Simulation summary

| Formula | Symmetry | Method | Theoretical band gap [eV] |
|---|---|---|---|
| Bi2TeS2 | R3m | r²SCAN+rVV10 | 0.94 |